Crystal & Space group & System & Method & Result \\
\hline
Ti$_2$N$_2$S & I4/mmm, #139 & fixed Hf$_2$N$_2$S cell & PET-OMAD-S (machine-learned potential) & lowest optical-branch frequency at the BZ center (negative for an imaginary mode) 106.2 1/cm \\
Y$_3$GaSe$_2$ & C2/m, #12 & - & DFT-r2SCAN & DOS within ~0.4 eV of E$_F$ 0.244 states/eV per atom \\
MgPtPd2 & P4/mmm & -2% biaxial strain in the (001) plane & PET-OMat-S (machine-learned potential) & lowest optical-branch frequency at the BZ center (negative for an imaginary mode) 118.7 1/cm \\
SrSi4O9 & P-6c2 & - & DFT-r2SCAN & E$_{form}$ -3.08 eV atom⁻¹ \\
BaAu2Ga2 & I4/mmm & - & r²SCAN+SOC & volume per atom 23.0 Å^3/atom \\
Ba$_2$CaSeO$_6$ & Fm$\bar{3}$m, #225 & - & TM & volume per atom 13.8 Å^3/atom \\
Sn$_3$GeSi$_2$ & Imm2, #44 & - & HISS & volume per atom 27.1 Å^3/atom \\
Na$_2$LiIrBr$_6$ & P$\bar{3}$m1, #164 & - & PET-OMat-S (machine-learned potential) & lowest optical-branch frequency at the BZ center (negative for an imaginary mode) -46.70 1/cm \\
NbPtCu & P-6m2 & - & PET-OMAD-S (machine-learned potential) & C$_{44}$ 44.35 GPa; Voigt-Reuss-Hill Poisson ratio ν$_{VRH}$ 0.346; polycrystalline P-wave velocity 4.766 km s⁻¹; transverse wave speed c$_T$ in a polycrystalline solid 2.311 km s⁻¹; Θ$_D$ (elastic) 316.6 K \\
Mg$_2$SSe & P$\bar{4}$m2, #115 & (100) in-plane biaxial strain of +1.5%, no out-of-plane cell relaxation & DFT-PBEsol & E$_{strained}$ − E$_{unstrained}$ 3.898 meV per atom; average of the two in-plane principal stresses (tension taken as positive) 1.700 GPa \\
NiPt$_2$Ag$_3$Bi$_6$ & R$\bar{3}$, #148 & - & DFT-PBEsol & volume per atom 23.2 Å^3/atom \\
Pd$_5$Cu & P4/mmm, #123 & - & MACE-MPA-0 (machine-learned potential) & lowest optical-branch frequency at the BZ center (negative for an imaginary mode) 70.43 1/cm \\
Cd$_3$ZnSe$_3$Te & Cm, #8 & P = 4.5 GPa & DFT-r2SCAN & lowest optical-branch frequency at the BZ center (negative for an imaginary mode) 16.75 1/cm \\
In$_2$BiP & P$\bar{4}$m2, #115 & - & DFT-PBEsol & isotropic shear modulus μ (Hill approximation) 18.56 GPa; Hill Young's modulus E$_H$ 49.17 GPa; maximum zone-centre phonon frequency ω$_{max}$ of the modelled cell 271.7 1/cm; mixing enthalpy with respect to F$\bar{4}$3m InP and F$\bar{4}$3m InBi 77.61 meV per atom; Voigt-Reuss-Hill Poisson ratio ν$_{VRH}$ 0.325; polycrystalline P-wave velocity 3.380 km s⁻¹ \\
Y$_5$Te & P4/mmm, #123 & - & DFT-PBEsol & bulk modulus B$_0$ 48 GPa \\
BaAuAlGe2 & I4mm & - & DFT-PBEsol & basal-plane ρλ 13.26 10⁻¹⁶ Ω m²; product of resistivity and electron mean free path along the c direction 24.10 10⁻¹⁶ Ω m²; Voigt-Reuss-Hill Poisson ratio ν$_{VRH}$ 0.281; polycrystalline P-wave velocity 3.994 km s⁻¹; transverse wave speed c$_T$ in a polycrystalline solid 2.205 km s⁻¹; Θ$_D$ (elastic) 260.7 K \\